Ge(110) with one H bonded to every outermost Ge atom, etch step (*Ge)(*GeH)GeBr2 + Br2(g) → (*Ge)GeBr3 + *GeHBr (Br2 breaking the Ge-Ge chain bond; once the site has reacted with 1 HBr), 1.36 nm² supercell | r2SCAN+rVV10 (remark: other bonds change too) | ΔE_ZPE for the reaction, from isolated reactants to product: -0.01 eV
gaseous PtHMe(cod), name: (1,5-cyclooctadiene)hydrido(methyl)platinum | ωB97M-V//ωB97X-D3(BJ) | weight of Pt-centered 5d orbitals in the vertical-ionization hole orbital: 45 % | weight of C-centered 2p orbitals in the vertical-ionization hole orbital: 27 % | weight of Pt-centered 6s orbitals in the vertical-ionization hole orbital: 14 % | weight of H-centered 1s orbitals in the vertical-ionization hole orbital: 11 % | rms radius of the hole orbital for vertical ionization: 1.6 Å
cyclo-CCCH2CH2CCHCH2CH adsorbed on Ir(100) | r2SCAN+rVV10//rev-vdW-DF2 (remark: the same calculation in rev-vdW-DF2 missed its lab check) | ΔE_form (ref. CH4(g) and H2(g)): 6.97 eV
bare C54-phase TiSi2(001), surface Ti atom (bonded to 8 Si, and to F of the adsorbate; 0.1 Å above the adsorbate-free surface's top heavy atom) beside reacted CF2 (split into CF (on Si and Ti) and F (on Ti)), adsorbed at a surface density of 0.64 × 10¹⁴ per cm² | r2SCAN on r2SCAN+rVV10 geometries (remark: the thin slab distorts; the surface is metastable, as it has a lower form; other products may be lower) | ground-state Bader charge of Ti: 1.51 e | atoms-in-molecules (AIM) charge on Ti with the core vacancy present and its charge counted: 1.10 e
amorphous oxide of In and Ga in the atomic ratio 1:5, Ga atom (neighbours O at 1.83, 1.85, 1.89 and 1.97 Å; nearest metal Ga at 2.99 Å; 4.15 Å from the defect) at an O vacancy holding one H (charge 0; as H on metal; the missing O was bonded to 1 In and 2 Ga; nearest metals Ga at 1.9 Å, In at 2.2 Å, Ga at 2.3 Å, Ga at 3.1 Å and Ga at 3.5 Å) | HSE06 on r2SCAN geometries (remark: not checked against measurements; a learned potential made the glass; this method's Ga and In couplings were 30 to 70% too small in two measured radicals; the isotropic part lacks core polarization; this form is never the stable one in HSE06) | A_iso(⁶⁹Ga): 412 MHz | smallest-magnitude principal value of the ⁶⁹Ga hyperfine tensor: 389 MHz | principal ⁶⁹Ga hyperfine coupling constant of intermediate magnitude: 391 MHz | largest-magnitude principal value of the ⁶⁹Ga hyperfine tensor: 455 MHz
wurtzite GaN in P63mc, Mn on Ga's site, charge +1, spin 3/2, about Cs symmetry, nucleus: Ga with 4 N at 1.93 to 2.00 Å, 3.16 Å from the atom with the most spin, mean of 2 alike | DFT-HSE06 (remark: the isotropic part lacks core polarization) | smallest-magnitude principal value of the ⁶⁹Ga hyperfine tensor: 12.8 MHz | ⁶⁹Ga principal hyperfine coupling constant (second largest in magnitude): 13.2 MHz | largest-magnitude principal value of the ⁶⁹Ga hyperfine tensor: 15.2 MHz
amorphous Si3N4 with F and NH surface densities of 4.3 and 4.3 nm⁻², respectively, etch step (*N)2(*NH)SiF + H2O(g) → (*N)2SiF(OH)···*NH2 (H2O adding across the Si-N back bond (to *NH)), Si site, starting neighbours F 1.59 Å, N 1.69 Å, N 1.80 Å, N 1.84 Å, 1.16 nm² surface cell | rev-vdW-DF2//r2SCAN+rVV10 (remark: not checked against measurements; its edge-sharing tetrahedra may be unusually reactive; one patch of a glass that a learned potential made; one site of one small amorphous model; other bonds change too; the surface is metastable, as it has a lower form) | reaction energy ΔEr (product relative to isolated reactants): -2.37 eV
short-circuited Pt(111)/Hf0.5Zr0.5O2(111)/Pt(111) capacitor with the film in the ferroelectric Pca2_1 phase, 6 cation planes thick, ordered alloy, fcc Pt strained to fit the film, abrupt single-domain model, polarization counted from cubic fluorite, with La in place of all the outermost cations and 1/2 O removed for each outermost cation at its top interface, polarized away from the top interface | r2SCAN+rVV10 (remark: not checked against measurements; an electrode reconstructed in the reference capacitor) | change in conduction band offset at the top electrode relative to the stoichiometric interface: 0.96 eV